Calculated properties

- atomic Rh adsorbed on Al/Rh-terminated RhAl(110) precovered with 7.9 P per nm², 1.01 nm² cell: rev-vdW-DF2 (remark: the surface itself rearranges; the layer has a lower arrangement that the search missed; the search may have missed a lower arrangement of the layer) d_min(Rh–P), adsorbate Rh to surface P 2.31 angstrom, d_min(Rh–Al), adsorbate Rh to surface Al 2.53 angstrom